We ran PET-OMAD-S (machine-learned potential) on CaWSe2O2 (I41, No. 80) (remark: doubtful: the cell and its end members may not have kept one structure) and found that its CaWO4–CaWSe4 mixing energy (I41/a endmembers as reference) is 155.3 meV per atom.